DFT results

* La3AlO in Pm-3m, N substituting for O, 1 in 8: optB86b-vdW electronic DOS in a window of about ±0.4 eV centered on the Fermi energy 0.684 states/eV per atom
* Sc5RuNi2 in I4/mcm, neutral Ni vacancy, 32-atom cell: DFT-PBEsol electronic DOS in a window of about ±0.4 eV centered on the Fermi energy 0.983 states/eV per atom